crystal  symmetry  system  functional  remark  result
Sn3CGe2  I-4m2  -  GGA-PBE  -  electronic density of states near the Fermi level (within about 0.2 eV) 0.180 states/eV per atom
BaCaTa2O6  P4/mmm  under 10 GPa  SevenNet-l3i5 (machine-learned potential)  -  V/N 12.9 A^3/atom
ZrSiC2  P63mc  +1.5% biaxial strain in the (0001) plane, other dimensions held  PET-OMAD-S (machine-learned potential)  -  elastic strain energy 6.523 meV/atom; half-trace of the in-plane stress tensor (compression negative) 5.120 GPa
TiTa  P3m1  -  GGA-PBE  doubtful: it includes the strain energy of another functional's geometry  formation energy per atom 0.16 eV/atom
SnGe3Si2N8  Pm  sheared by +3% between the [001] and [010] axes  HSE06@PBE  -  computed E_gap 3.39 eV
Ag2In2SSe3  C2  -0.75% uniaxial strain along [100]  PET-MAD-S 1.6 (machine-learned potential)  -  elastic strain energy 0.143 meV/atom; uniaxial normal stress (compression negative) -0.214 GPa
alpha-Li3N  -  +0.5% [0001] uniaxial strain  GGA-PBEsol  without LO-TO splitting  highest optical phonon frequency at Γ 671 1/cm
ZnTiO3  R-3  on the lattice of CdTiO3  GGA-PBEsol  -  mean NN distance 1.924 Å; mean Zn-site bond distance (CN = 6) 2.335 Å
Ta3NbS10  Pm  -  GGA-PBE  -  electronic density of states near the Fermi level (within about 0.4 eV) 0.452 states/eV per atom
4H-Ge  P63/mmc  +1.12% shear strain between [1-100] and [0001]  Tersoff (force field)  -  elastic strain energy 0.476 meV/atom; shear stress 0.601 GPa
GeSi4C5  I-4m2  in the PbSi4C5 lattice  GGA-PBEsol  -  Voigt–Reuss–Hill shear modulus 159.4 GPa; polycrystalline Young's modulus (Hill) 351.1 GPa; elastic tensor component C11 386.9 GPa; elastic tensor component C12 -9.62 GPa; elastic tensor component C13 64.10 GPa
Ti3Fe6Sn2C  P-3m1  -  PET-OMat-S (machine-learned potential)  -  Voigt–Reuss–Hill shear modulus 67.41 GPa; polycrystalline Young's modulus (Hill) 177.5 GPa; elastic tensor component C11 238.9 GPa; elastic tensor component C12 113.9 GPa; elastic tensor component C13 107.8 GPa; elastic tensor component C33 328.8 GPa
NaNbO3  P4mm  -  SevenNet-0 (machine-learned potential)  -  relative total energy (Pm-3m phase taken as zero) -13.06 meV/atom
LiBiTeO6  Imma  -  AM05  -  computed smallest direct gap 0.444 eV
W3MoO12  I4mm  +2% [110] uniaxial strain  DFT-LDA  doubtful: the gap is so narrow that the bands may be inverted  directional harmonic mean hole mass ⟨1/m_h*⟩⁻¹ 1.654 mₑ
Co2V4O13  C2/m  -  PBE+U  -  magnetization M 0.00 μ_B/atom
Y3Sc4AlN8  Pmmm  -  GGA-PBEsol  -  Voigt–Reuss–Hill shear modulus 136.3 GPa; polycrystalline Young's modulus (Hill) 330.7 GPa
HfV2C2Si  P3m1  -  MACE-MPA-0 (machine-learned potential)  -  lowest zone-center optical phonon frequency (negative if imaginary) 102.7 1/cm
Fe5Co2Pt2Pd  P4/mmm  -  r²SCAN  -  electronic density of states near the Fermi level (within about 0.2 eV) 0.569 states/eV per atom; spin polarisation in the vicinity of the Fermi level -54.58 %; largest atomic spin magnetic moment 3.173 Bohr magnetons
Ga4PAs3  Pmm2  -  PET-OMat-S (machine-learned potential)  -  formation energy per atom -0.35 eV/atom
TaSiCSn  P3m1  -  MACE-MPA-0 (machine-learned potential)  -  V/N 16.0 A^3/atom
rock-salt TiN  Fm-3m  at 9 GPa  GFN1-xTB (tight binding)  without LO-TO splitting  highest optical phonon frequency at Γ 316 1/cm
LaPd2Ga3  P6/mmm  -  PET-OMat-S (machine-learned potential)  -  formation energy per atom -0.75 eV/atom
NaLiNbS2  P3m1  -  GGA-PBEsol  -  electronic density of states near the Fermi level (within about 0.2 eV) 0.436 states/eV per atom